According to DFT (r2SCAN), O on As's site next to Si on As's site in zinc-blende GaAs [F-43m] (charge 0) has a mean Bader charge per atom for 4 As atoms lying 5.1 Å from the defect center of -0.67 e and a net atomic charge from Bader analysis for one As atom 5.8 Å from the center of the defect of -0.67 e.